wurtzite GaN, Mn–In complex (Mn_Ga–In_Ga), charge +1, spin 3/2, about C1 symmetry, nucleus: In with 4 N at 2.09 to 2.16 Å, part of the defect, 3.21 Å from the atom with the most spin by r2SCAN on HSE06 geometries → indium-115 quadrupole coupling constant eQV_zz/h 112 MHz, atomic spin population (Voronoi partitioning) 0.007 electrons
zero-bias MIM junction of FE HfO₂(111) (Pca2_1) with Ru(0001) on both sides, 6 cation planes thick, hcp Ru strained to fit the film, abrupt single-domain model, polarization counted from cubic fluorite, with 1/2 F added for each outermost cation at its top interface, polarized toward the top interface by RPBE on r2SCAN+rVV10 geometries (remark: not checked against measurements) → out-of-plane electric field in the film (negative when opposite to the polarization) 0.5 MV/cm